With DFT (PBEsol), we obtain for atomic Cl_ads on the (111) face of Cu (Fm-3m) (unreconstructed stepped (332) surface, 11.7 Å wide terraces, close-packed B steps with triangular microfacets, Cl adsorbed in hcp hollows at the terrace center every 7.6 Å parallel to the step, each bound to 3 terrace Cu) a perpendicular distance d⊥ above the bulk-terminated terrace of 1.80 Å and a minimum Cl-Cu distance of 2.34 Å.